Within r²SCAN, the 197Au Mössbauer spectrum of Ca5Au2Sn in I4/mcm is found to have an electric quadrupole splitting at the gold nucleus of -1.31 mm/s, an EFG V_zz (Au) of -12.3 ×10²¹ V/m² and an EFG asymmetry parameter η at the Au site of 0.22.
Within r²SCAN, recoil-free γ-ray resonance absorption by gold-197 in monoclinic La2NiAuZn in P21/m is found to have an electric quadrupole splitting at the gold nucleus of 2.35 mm/s, an EFG V_zz (Au) of 21.7 ×10²¹ V/m² and an EFG asymmetry parameter η at the Au site of 0.37.
Recoil-free γ-ray resonance absorption by gold-197 in tetragonal ScMg2ZrAg2Au2 in P-4m2 was studied in r²SCAN, where its electric quadrupole splitting at the gold nucleus equals -0.28 mm/s, its EFG V_zz (Au) equals -2.57 ×10²¹ V/m² and its EFG asymmetry parameter η at the Au site equals 0.48.
Recoil-free γ-ray resonance absorption by iridium-193 in tetragonal SrFeIrP2 in I-4m2 was studied in r²SCAN, where its electric quadrupole splitting at the iridium nucleus equals 2.47 mm/s, its EFG V_zz (Ir) equals 16.0 ×10²¹ V/m² and its EFG asymmetry parameter η at the Ir site equals 0.05.
Within r²SCAN, recoil-free γ-ray resonance absorption by iridium-193 in monoclinic Ca2PaIr2 in C2/c is found to have an electric quadrupole splitting at the iridium nucleus of 3.25 mm/s, an EFG V_zz (Ir) of 18.8 ×10²¹ V/m² and an EFG asymmetry parameter η at the Ir site of 0.87.
Recoil-free γ-ray resonance absorption by iridium-193 in orthorhombic TaNbIrPt in Pmmm was studied in r²SCAN, where its electric quadrupole splitting at the iridium nucleus equals -1.11 mm/s, its EFG V_zz (Ir) equals -7.22 ×10²¹ V/m² and its EFG asymmetry parameter η at the Ir site equals 0.01.
Recoil-free γ-ray resonance absorption by iridium-193 in tetragonal Zr3Ir2Zn in P4/mmm was studied in r²SCAN, where its electric quadrupole splitting at the iridium nucleus equals -1.73 mm/s, its EFG V_zz (Ir) equals -11.2 ×10²¹ V/m² and its EFG asymmetry parameter η at the Ir site equals 0.00.
Recoil-free γ-ray resonance absorption by iridium-193 in orthorhombic BaIr2Zn5 in Immm was studied in r²SCAN, where its electric quadrupole splitting at the iridium nucleus equals -0.67 mm/s, its EFG V_zz (Ir) equals -3.98 ×10²¹ V/m² and its EFG asymmetry parameter η at the Ir site equals 0.76.
Recoil-free γ-ray resonance absorption by gold-197 in monoclinic La5Au in Cm was studied in r²SCAN, where its electric quadrupole splitting at the gold nucleus equals 1.74 mm/s, its EFG V_zz (Au) equals 15.0 ×10²¹ V/m² and its EFG asymmetry parameter η at the Au site equals 0.79.
Within r²SCAN, recoil-free γ-ray resonance absorption by iridium-193 in tetragonal CrRh9Ir2 in P4/mmm is found to have an electric quadrupole splitting at the iridium nucleus of 0.07 mm/s.
Within r²SCAN, recoil-free γ-ray resonance absorption by gold-197 in tetragonal Ba2AuZn4Ga3 in P-4m2 is found to have an electric quadrupole splitting at the gold nucleus of 2.89 mm/s, an EFG V_zz (Au) of 27.3 ×10²¹ V/m² and an EFG asymmetry parameter η at the Au site of 0.00.
The 197Au Mössbauer spectrum of Ba4AuTe3 in Pmmm was studied in r2SCAN+rVV10, where its electric quadrupole splitting at the gold nucleus equals 1.30 mm/s, its EFG V_zz (Au) equals 12.2 ×10²¹ V/m² and its EFG asymmetry parameter η at the Au site equals 0.08.